{"compound": "H_i defect in amorphous In-Hf oxide, cation ratio In:Hf = 5:1", "system": "155-atom sample no. 5", "method": "DD-PBE0", "remark": "a learned potential made the glass; not checked against measurements", "transition level below conduction band (+1/-1, between each charge's most stable site, counting only the hydride at -1) [eV]": -0.56, "transition level below conduction band (+1/-1, between each charge's most stable site) [eV]": -0.33}
{"compound": "Cl on O's site in amorphous Ga-Zn oxide (Ga:Zn = 5:1)", "system": "at an O site originally bonded to Ga at 1.84 Å, Ga at 1.92 Å, Ga at 1.96 Å", "method": "DD-PBE0", "remark": "a learned potential made the glass; not checked against measurements; one site in one model; one of its charges may have a lower form", "transition level below conduction band (+1/-1) [eV]": 0.07}